Calculated properties

Zn5S2SeTe2 [Cm] | DFT-PBEsol | CBM effective mass 0.11 m_e
rhombohedral Ca2Pd3Zn [#166], yttrium atom occupying a calcium lattice site (Y_Ca), 1 out of 8 | DFT-HSE06 | substitution energy E_sub -0.30 eV
trigonal ScIn2N3 (10-10) surface [#164], film thickness 11.3 Å | DFT-HSE06 (remark: doubtful: it includes the strain energy of another functional's geometry) | E_surf 2.87 J m⁻²
SrAg2GaS4 [I-42m] | DFT-PBEsol | near-Fermi-level density of states (DOS, window half-width ≈ 0.2 eV) 0.335 states/eV per atom